DFT results

Mn2CrSe4 in P-42m by HSE (remark: doubtful: it includes the strain energy of another functional's geometry) → E_form -0.5 eV/atom
NbIr3Al2 in No. 123 by AM05 (remark: doubtful: it includes the strain energy of another functional's geometry) → E_form -0.8 eV/atom
Ag3CuS2 in I41/a by GGA-PBEsol → E_form -0.1 eV/atom
CoNi2Pd3 in R32 by OFR2 (remark: doubtful: it includes the strain energy of another functional's geometry) → E_form 0.1 eV/atom